{"compound": "F6 Li1 Rb2 Y1", "space_group": "Fm-3m, #225", "system": "gap: HSE06", "method": "the Bethe-Salpeter equation (on r2SCAN's bands)", "BSE binding energy of the lowest singlet exciton [eV]": 2.242, "E(first bright exciton) − E(S1) [meV]": 169, "total oscillator strength of the first bright excitonic transition [per nm³]": 0.68, "oscillator strength f of the lowest-energy bright exciton, maximized over light polarization [per nm³]": 0.7, "singlet–triplet energy gap ΔEST [meV]": 321.3}
{"compound": "H1 Li1 S1", "space_group": "C2, #5", "system": "gap: HSE06", "method": "the Bethe-Salpeter equation (on r2SCAN's bands)", "BSE binding energy of the lowest singlet exciton [eV]": 0.819, "E(first bright exciton) − E(S1) [meV]": 0.000, "total oscillator strength of the first bright excitonic transition [per nm³]": 0.88, "oscillator strength f of the lowest-energy bright exciton, maximized over light polarization [per nm³]": 2.6, "singlet–triplet energy gap ΔEST [meV]": 490.6}
{"compound": "Rb2SiF6", "space_group": "Fm-3m", "method": "the Bethe-Salpeter equation (on r2SCAN's bands)", "BSE binding energy of the lowest singlet exciton [eV]": 1.798, "E(first bright exciton) − E(S1) [meV]": 617, "total oscillator strength of the first bright excitonic transition [per nm³]": 9.87, "oscillator strength f of the lowest-energy bright exciton, maximized over light polarization [per nm³]": 9.9, "singlet–triplet energy gap ΔEST [meV]": 229.2}
{"compound": "Ba2 Lu2 O5", "space_group": "Pbam, #55", "method": "the Bethe-Salpeter equation (on r2SCAN's bands)", "BSE binding energy of the lowest singlet exciton [eV]": 0.609, "E(first bright exciton) − E(S1) [meV]": 250, "E(first non-dark singlet) − E(S1) [meV]": 27, "total oscillator strength of the first bright excitonic transition [per nm³]": 0.20, "oscillator strength f of the lowest-energy bright exciton, maximized over light polarization [per nm³]": 0.6, "singlet–triplet energy gap ΔEST [meV]": 24.3}
{"compound": "Ba2MgCl6", "space_group": "P21/c", "system": "gap: HSE06", "method": "the Bethe-Salpeter equation (on r2SCAN's bands)", "BSE binding energy of the lowest singlet exciton [eV]": 1.107, "E(first bright exciton) − E(S1) [meV]": 8, "total oscillator strength of the first bright excitonic transition [per nm³]": 0.23, "oscillator strength f of the lowest-energy bright exciton, maximized over light polarization [per nm³]": 0.7, "singlet–triplet energy gap ΔEST [meV]": 81.6}
{"compound": "Na3LiRe4O16", "space_group": "P-1", "method": "the Bethe-Salpeter equation (on r2SCAN's bands)", "BSE binding energy of the lowest singlet exciton [eV]": 3.620, "E(first bright exciton) − E(S1) [meV]": 476, "E(first non-dark singlet) − E(S1) [meV]": 455, "total oscillator strength of the first bright excitonic transition [per nm³]": 0.11, "oscillator strength f of the lowest-energy bright exciton, maximized over light polarization [per nm³]": 0.3, "singlet–triplet energy gap ΔEST [meV]": 516.9}
{"compound": "Cs2AgF5", "space_group": "C2/m", "system": "gap: HSE06", "method": "the Bethe-Salpeter equation (on r2SCAN's bands)", "BSE binding energy of the lowest singlet exciton [eV]": 2.688, "E(first bright exciton) − E(S1) [meV]": 1537, "total oscillator strength of the first bright excitonic transition [per nm³]": 0.14, "oscillator strength f of the lowest-energy bright exciton, maximized over light polarization [per nm³]": 0.4, "singlet–triplet energy gap ΔEST [meV]": 441.9}
{"compound": "TiSbI3Cl4", "space_group": "P63mc", "system": "gap: HSE06", "method": "the Bethe-Salpeter equation (on r2SCAN's bands)", "BSE binding energy of the lowest singlet exciton [eV]": 0.557}
{"compound": "Ba2ZrGeO6", "space_group": "Fm-3m", "system": "gap: HSE06", "method": "the Bethe-Salpeter equation (on r2SCAN's bands)", "BSE binding energy of the lowest singlet exciton [eV]": 0.646, "E(first non-dark singlet) − E(S1) [meV]": 513, "singlet–triplet energy gap ΔEST [meV]": 160.5}
{"compound": "Sr2TiO4", "space_group": "P21/c", "method": "the Bethe-Salpeter equation (on r2SCAN's bands)", "BSE binding energy of the lowest singlet exciton [eV]": 1.677, "E(first bright exciton) − E(S1) [meV]": 236, "E(first non-dark singlet) − E(S1) [meV]": 12, "singlet–triplet energy gap ΔEST [meV]": 190.2}
{"compound": "Br7 Cl1 Nb2", "space_group": "Cc, #9", "system": "gap: HSE06", "method": "the Bethe-Salpeter equation (on r2SCAN's bands)", "BSE binding energy of the lowest singlet exciton [eV]": 0.636, "singlet–triplet energy gap ΔEST [meV]": 302.1}
{"compound": "Cd1 O6 Sb2", "space_group": "P-31m, #162", "system": "gap: HSE06", "method": "the Bethe-Salpeter equation (on r2SCAN's bands)", "BSE binding energy of the lowest singlet exciton [eV]": 0.273, "E(first bright exciton) − E(S1) [meV]": 0.000}
{"compound": "Cs₃Bi₂Br₉ perovskite", "system": "gap: HSE06", "method": "the Bethe-Salpeter equation (on r2SCAN's bands)", "BSE binding energy of the lowest singlet exciton [eV]": 0.337, "E(first bright exciton) − E(S1) [meV]": 0.000, "total oscillator strength of the first bright excitonic transition [per nm³]": 0.39, "oscillator strength f of the lowest-energy bright exciton, maximized over light polarization [per nm³]": 1.2, "singlet–triplet energy gap ΔEST [meV]": 437.1}
{"compound": "Cs1 Lu1 O2", "space_group": "P6₃/mmc, #194", "system": "gap: HSE06", "method": "the Bethe-Salpeter equation (on r2SCAN's bands)", "BSE binding energy of the lowest singlet exciton [eV]": 0.362, "E(first bright exciton) − E(S1) [meV]": 9, "total oscillator strength of the first bright excitonic transition [per nm³]": 0.53, "oscillator strength f of the lowest-energy bright exciton, maximized over light polarization [per nm³]": 1.6}
{"compound": "Hf1 O6 Te1 Zn1", "space_group": "P321, #150", "method": "the Bethe-Salpeter equation (on r2SCAN's bands)", "BSE binding energy of the lowest singlet exciton [eV]": 0.598, "E(first bright exciton) − E(S1) [meV]": 126, "E(first non-dark singlet) − E(S1) [meV]": 0.000, "total oscillator strength of the first bright excitonic transition [per nm³]": 0.32, "oscillator strength f of the lowest-energy bright exciton, maximized over light polarization [per nm³]": 1.0, "singlet–triplet energy gap ΔEST [meV]": 168.8}
{"compound": "Ga1 Li1 N4 Si2", "space_group": "Pmn2₁, #31", "method": "the Bethe-Salpeter equation (on r2SCAN's bands)", "BSE binding energy of the lowest singlet exciton [eV]": 0.280, "E(first bright exciton) − E(S1) [meV]": 196}